Simulation summary

With r2SCAN, we obtain for BaCaPb (space group Pnma, no. 62) an rms displacement of Pb along the a axis at 298 K of 0.117 Å, an rms displacement of Pb along the b axis at 298 K of 0.111 Å and a root mean square atomic displacement (Pb, ∥ c, 298 K) of 0.118 Å.
With r2SCAN, we obtain for AgPO3 (space group P21/c) an rms displacement of Ag along the a axis at 298 K of 0.143 Å, an rms displacement of Ag along the b axis at 298 K of 0.132 Å, a root mean square atomic displacement (Ag, ∥ c, 298 K) of 0.172 Å, an rms displacement of P along the a axis at 298 K of 0.100 Å, an rms displacement of P along the b axis at 298 K of 0.106 Å and a root mean square atomic displacement (P, ∥ c, 298 K) of 0.107 Å.
With r2SCAN, we obtain for Na2CeS3 (space group C2/m) an rms displacement of S along the a axis at 298 K of 0.106 Å, an rms displacement of S along the b axis at 298 K of 0.105 Å and a root mean square atomic displacement (S, ∥ c, 298 K) of 0.107 Å.
With r2SCAN, we obtain for Ag$_{3}$PdSc$_{3}$O$_{8}$ (space group C2/m, no. 12) an rms displacement of Ag along the a axis at 298 K of 0.140 Å, an rms displacement of Ag along the b axis at 298 K of 0.133 Å, a root mean square atomic displacement (Ag, ∥ c, 298 K) of 0.105 Å, an rms displacement of Pd along the a axis at 298 K of 0.063 Å, an rms displacement of Pd along the b axis at 298 K of 0.062 Å and a root mean square atomic displacement (Pd, ∥ c, 298 K) of 0.081 Å.
Calculations on BaMg$_{2}$Si$_{2}$ (space group I4/mmm, no. 139) with r2SCAN yield a root mean square atomic displacement (Ba, ∥ c, 298 K) of 0.101 Å, a root-mean-square displacement of barium perpendicular to the c axis at 298 K of 0.092 Å, a root mean square atomic displacement (Mg, ∥ c, 298 K) of 0.096 Å, a root-mean-square displacement of magnesium perpendicular to the c axis at 298 K of 0.096 Å, a root mean square atomic displacement (Si, ∥ c, 298 K) of 0.084 Å and a root-mean-square displacement of silicon perpendicular to the c axis at 298 K of 0.092 Å.
Calculations on La2AlN3 (space group C2/c) with r2SCAN yield an rms displacement of La along the a axis at 298 K of 0.081 Å, an rms displacement of La along the b axis at 298 K of 0.069 Å, a root mean square atomic displacement (La, ∥ c, 298 K) of 0.069 Å, an rms displacement of Al along the a axis at 298 K of 0.064 Å, an rms displacement of Al along the b axis at 298 K of 0.064 Å and a root mean square atomic displacement (Al, ∥ c, 298 K) of 0.060 Å.
Calculations on ThRh$_{2}$Si$_{2}$ (space group I4/mmm, no. 139) with r2SCAN yield a root mean square atomic displacement (Th, ∥ c, 298 K) of 0.067 Å, a root-mean-square displacement of thorium perpendicular to the c axis at 298 K of 0.063 Å, a root mean square atomic displacement (Rh, ∥ c, 298 K) of 0.068 Å, a root-mean-square displacement of rhodium perpendicular to the c axis at 298 K of 0.058 Å, a root mean square atomic displacement (Si, ∥ c, 298 K) of 0.067 Å and a root-mean-square displacement of silicon perpendicular to the c axis at 298 K of 0.066 Å.
With r2SCAN, we obtain for MnB (space group Cmcm, no. 63) an rms displacement of Mn along the a axis at 298 K of 0.053 Å, an rms displacement of Mn along the b axis at 298 K of 0.048 Å, a root mean square atomic displacement (Mn, ∥ c, 298 K) of 0.050 Å, an rms displacement of B along the a axis at 298 K of 0.063 Å, an rms displacement of B along the b axis at 298 K of 0.063 Å and a root mean square atomic displacement (B, ∥ c, 298 K) of 0.058 Å.